Task: estimate the HSE06+D3 result for ordered HgBr₁.₅I₀.₅ in Cm (P = 2 GPa).
Answer: calculated band gap 2.52 eV

Task: estimate the DFT (PBEsol) result for Mg₂BN₂Br in C2/c.
Answer: volume 15.3 Å³ per atom

Task: estimate the SevenNet-0 (machine-learned potential) result for Sc₄N₂SbTe in P6̄m2.
Answer: volume 17.1 Å³ per atom

Task: estimate the r2SCAN meta-GGA result for FrScTe₂ in P6₃/mmc.
Answer: static dielectric constant 14.4

Task: estimate the r2SCAN+D4 result for CaIn₂O₄ in Cmcm (remark: doubtful).
Answer: hole mass (harmonic mean over directions) 1.304 m_e

Task: estimate the HSE06 hybrid DFT result for BaSrMgAs₂ in Cmc2₁.
Answer: calculated smallest direct gap 1.764 eV

Task: estimate the DFT (PBEsol) result for BN in F-43m (+1.2% uniaxial strain along [111]).
Answer: energy relative to the unstrained cell 2.475 meV/atom and uniaxial stress, positive in tension 11.35 GPa

Task: estimate the r2SCAN meta-GGA result for CoNiCuSn₂ in P3m1 (ε_biax = +1% in the (112̄0) plane).
Answer: lattice constant a 4.198 Å, lattice constant c 5.199 Å, density 8.841 g/cm³, mean distance to the nearest neighbour 2.524 Å, shortest distance from Cu to its first shell of neighbours 2.590 Å and longest distance from Cu to its first shell of neighbours 2.938 Å

Task: estimate the rVV10 result for WTiSe3Te in P3m1 (-4.5% biaxial strain in the (0001) plane) (remark: without LO-TO splitting).
Answer: highest zone-center phonon frequency 330 cm⁻¹

Task: estimate the PBEsol+U result for TaBiV₂O₁₀ in Amm2 (lattice fixed to that of TaNbV₂O₁₀).
Answer: lowest optical phonon at the zone centre (negative if imaginary) -57.99 cm⁻¹

Task: estimate the r2SCAN meta-GGA result for Sr2AlNbO6 in P4/mmm (remark: doubtful).
Answer: mean electron effective mass 0.44 electron masses

Q: What does r2SCAN meta-GGA give for Li₃Tl in Fm3̄m (ε_biax = +0.5% in the (111) plane) (remark: without LO-TO splitting)?
A: The highest zone-center phonon frequency is 349 cm⁻¹.